crystal & system & method & remark & result \\
\hline
underdense amorphous InGaZnO4 of density 5.53 g/cm³ & O atom (neighbours Ga at 1.83 Å (which has 4 O), Zn at 1.91 Å (4 O), In at 2.13 Å (5 O); 3.3 Å from the defect) at an O vacancy holding one H (charge -1; as H on metal; the missing O was bonded to 1 Ga and 2 Zn; nearest metals Ga at 1.6 Å, Zn at 2.4 Å, Zn at 2.8 Å, Zn at 3.3 Å and Ga at 3.3 Å) & HSE06 ΔSCF on r²SCAN geometries & not checked against measurements; a learned potential made the glass; metals trap two of the electrons, and in HSE06 such forms are almost never as stable as charge +1; without the cell's charged background, about 0.2 eV higher per unit of positive charge & oxygen 1s core-level binding energy minus its mean value in the film without defects -0.54 eV \\
amorphous ternary oxide containing indium and zinc in a mole ratio of 1 to 3 & O atom (neighbours Zn at 1.98 Å (which has 3 O), Zn at 1.98 Å (4 O), Zn at 2.00 Å (4 O), In at 2.13 Å (6 O); 3.24 Å from the defect) at interstitial H (charge -1; as H on metal; nearest metals Zn at 1.6 Å, Zn at 1.7 Å, Zn at 2.6 Å, Zn at 2.6 Å and Zn at 2.8 Å) & r²SCAN ΔSCF & not checked against measurements; a learned potential made the glass; usually not the lowest form at this charge; includes a lasting rearrangement of the glass; without the cell's charged background, about 0.2 eV higher per unit of positive charge & oxygen 1s core-level binding energy minus its mean value in the film without defects 0.59 eV \\
amorphous ternary oxide containing indium and gallium in a mole ratio of 3 to 1 & O atom (neighbours Ga at 1.94 Å (which has 6 O), In at 2.06 Å (6 O), In at 2.12 Å (6 O)), no defects, quench #4 & HSE06 ΔSCF on r²SCAN geometries & not checked against measurements; a learned potential made the glass & oxygen 1s core-level binding energy minus its mean value in the film without defects -0.41 eV \\
amorphous In-Ga-Zn-O (In:Ga:Zn = 3:2:1) & O atom (neighbours Ga at 1.82 Å (which has 4 O), In at 2.11 Å (6 O), In at 2.21 Å (4 O); 2.77 Å from the defect) at interstitial H (charge -1; as H on metal; nearest metals In at 1.7 Å, Zn at 2.8 Å, In at 3.1 Å, Ga at 3.2 Å and Ga at 3.2 Å) & LAK ΔSCF on r²SCAN geometries & not checked against measurements; a learned potential made the glass; usually not the lowest form at this charge; without the cell's charged background, about 0.2 eV higher per unit of positive charge & oxygen 1s core-level binding energy minus its mean value in the film without defects -0.53 eV \\
c-indium oxide & Te_O, charge 0, atom: O with 4 In at 2.10 to 2.57 Å and 1 Te at 2.68 Å, 2.7 Å from the defect & PBEsol ΔSCF on r²SCAN geometries & such values missed their lab check & ΔBE(O 1s) vs. defect-free bulk -0.50 eV \\
α-cristobalite SiO2(101) with 4.9 single silanols per nm² & O atom (in C4H10AlO4; bonded to C and Al; accepting an H bond from O) of the adsorbed product of the step O-AlMe(OiPr)* + O3 → O-Al(OiPr)(CH2-OOOH)* (earlier: AlMe2(OiPr) monomer binds at O-H and loses Me as CH4), coverage 0.61 per nm² & HSE06 ΔSCF on r²SCAN+rVV10 geometries & not checked against measurements; the product may have lower forms & chemical shift ΔE_b of the O 1s photoelectron line, taking O attached to C and Al in gas-phase AlMe₂(OiPr) as zero 0.13 eV \\
anatase (titanium dioxide) & Sc_Ti, charge -1, atom: O with 2 Ti at 1.90 to 1.91 Å and 1 Sc at 2.12 Å, 2.1 Å from the defect & r²SCAN ΔSCF & such values missed their lab check & ΔBE(O 1s) vs. defect-free bulk -0.26 eV; initial-state O 1s binding-energy shift with respect to the pristine crystal -0.31 eV; ΔE_B(O 1s) due to final-state effects (vs. the pristine host) 0.05 eV \\
nitrided SiO2 on (001) silicon & O atom (bonded to 2 Si at 1.62 to 1.63 Å with an angle of 129°; 3.4 Å from the defect's centre; 2.0 Å into the amorphous SiO2 from the interface) at a Si dangling bond (backed by three Si) with added F (charge 0; 0.6 Å into the Si from the interface) in a stack & r²SCAN ΔSCF on HSE06 geometries & atoms' shifts narrowly missed their lab check; one small model of the interface & O 1s core-level shift relative to the same atom in the defect-free structure -0.09 eV \\